Computed values

At the r²SCAN level, tetragonal Ti2PdAl (space group P4/mmm, #123) shows an elastic stiffness C11 of 158 GPa, an elastic stiffness C12 of 136 GPa, an elastic stiffness C13 of 112 GPa, an elastic stiffness C33 of 213 GPa, an elastic stiffness C44 of 88.4 GPa and an elastic stiffness C66 of 82.4 GPa.
At the r²SCAN level, tetragonal Ti2Fe5AlB2 (space group P4/mbm, #127) shows a mean Bader basin volume V_Bader of Ti of 9.2 Å^3, a mean Bader basin volume V_Bader of Fe of 13.1 Å^3, a mean Bader basin volume V_Bader of Al of 6.6 Å^3 and a mean Bader basin volume V_Bader of B of 8.6 Å^3.